Calculated properties

CoNiGe2 in Pmn21 by GGA-PBEsol => average DOS within approximately ±0.4 eV of the Fermi level 0.458 states/eV per atom
TaWMoS₆, P-on-S substitution (next to 1 Ta and 2 W) in a sheet, sublattice concentration 1/30 by GGA-PBEsol => average DOS within approximately ±0.4 eV of the Fermi level 0.348 states/eV per atom